First-principles data

DFT-r2SCAN predicts that CdIn2GeO6 (space group R-3) (remark: without LO-TO splitting) has a top optical phonon of 693 cm⁻¹.

PBE0 predicts that LiZrPdGa (space group F-43m) has a calculated band gap of 1.7 eV.

rVV10 gives Mo2SSeTe2 (space group R3m) ((0001)-plane biaxial strain: -2.4%) a lowest optical phonon at the zone centre (negative if imaginary) of 24.75 cm⁻¹.

PET-OMat-S (machine-learned potential) predicts that AgPd2Sn (space group P4mm) has a lowest optical phonon at the zone centre (negative if imaginary) of 73.04 cm⁻¹.

AM05 predicts that ScTi2N3 (space group P-3m1) has a volume of 10 Å³ per atom.

DFT-PBEsol predicts that Ni7Ge (space group Fm-3m) ((001)-plane biaxial strain: +3.6%) has a net moment of 0.3 μB per atom.

DFT (LDA) gives CV2 (space group P-3m1) (-1.2% [11-20] uniaxial strain) a calculated band gap of 0.0 eV. Experiment gives unstrained VC0.5 (alloy, orthorhombic, Pbcn) a band gap of 0 eV (a metal, no gap).

DFT-HSE06 predicts that Ga6Si5 (space group R-3c) (on the lattice of Al6Si5) has a calculated band gap of 0.7 eV.

r2SCAN+rVV10 predicts that CrSi2 (space group Fddd) (+1% biaxial strain in the (001) plane) has an energy relative to the unstrained cell of 2.541 meV/atom and a mean in-plane stress, positive in tension of 3.455 GPa.

DFT-HSE06 gives Zr2Nb2Pd (space group I4/mmm) a calculated band gap of 0.0 eV.

SCAN predicts that LaPd3Au2 (space group P6/mmm) has a density of states within about 0.2 eV of the Fermi level of 0.377 states/eV per atom.

GFN1-xTB (tight binding) predicts that GaAl2As3 (space group P3m1) ((10-10)-plane biaxial strain: -2%) has a volume of 22 Å³ per atom.

Stillinger-Weber (force field) predicts that Cd2HgZnTe4 (space group P3m1) has a volume of 32 Å³ per atom.

DFT-HSE06 predicts that AuPt2Sn (space group P4/mmm) has a bulk modulus of 189 GPa.

DFT-HSE06 predicts that K3NaAg2Te3 (space group Amm2) has an energy of formation of -0.8 eV per atom.

DFT-r2SCAN gives Li2MgZnBi2 (space group P-4m2) (remark: doubtful: the gap is so narrow that the bands may be inverted) a hole mass (harmonic mean over directions) of 0.046 m_e.

DFT-PBEsol predicts that HfNiP (space group P-6m2) ((0001)-plane biaxial strain: +1.2%) has a calculated band gap of 0.0 eV.

MACE-MPA-0 (machine-learned potential) predicts that ordered In0.5Ga0.5Sb (space group C222) has a volume of 26 Å³ per atom.

PET-MAD-S 1.6 (machine-learned potential) predicts that CdSnSSe (space group R-3m) has a bulk modulus of 61 GPa.

LDA (VWN) predicts that Pt7In (space group Fm-3m) has a calculated band gap of 0.0 eV.

rVV10 predicts that MoVB4 (space group P6/mmm) has an energy of formation of -0.4 eV per atom.

DFT-HSE06 gives Cs2LiAlCl6 (space group Fm-3m) a volume of 26 Å³ per atom.

DFT (LDA) gives Ta2FeCoPd4 (space group Cmmm) a net moment of 0.3 μB per atom.

r2SCAN+rVV10 predicts that Ni2GeO6 (space group C2/m) (fixed Pd2GeO6 cell) has a calculated smallest direct gap of 1.218 eV.

DFT-r2SCAN gives Ca2La4Sn2ON (space group I4/mmm) (remark: without LO-TO splitting) a top optical phonon of 338 cm⁻¹.

DFT-r2SCAN gives Zr2AgZn6 (space group P6/mmm) a calculated band gap of 0.0 eV.

B3LYP gives MoVTe4 (space group P-6m2) (-1.5% [1-100] uniaxial strain) a net moment of 0.2 μB per atom.

DFT-PBEsol gives Ta2WSiC4 (space group P3m1) (+0.8% biaxial strain in the (0001) plane) (remark: without LO-TO splitting) a top optical phonon of 717 cm⁻¹.

MACE-MPA-0 (machine-learned potential) gives Be4ZnCd3Se8 (space group P1) an energy of formation of -0.7 eV per atom.

DFT-HSE06 predicts that AgCuAlIn3 (space group I212121) has a density of states within about 0.4 eV of the Fermi level of 0.298 states/eV per atom and an energy of mixing from AgCuIn4 and AgCuAl4 in the P4/mmm structure of 39.48 meV/atom.

DFT-PBEsol predicts that BeCN2 (space group I-4m2) has a lowest optical phonon at the zone centre (negative if imaginary) of 358.6 cm⁻¹, a mean electronic relative permittivity of 3.731, a long-wavelength refractive index (mean over directions) of 1.931 and a birefringence (extraordinary less ordinary index) of 0.709.

DFT-r2SCAN predicts that MgHg3S2Te2 (space group Pm) ((001)-plane biaxial strain: +0.8%) has an energy relative to the unstrained cell of 0.683 meV/atom and a mean in-plane stress, positive in tension of 0.468 GPa.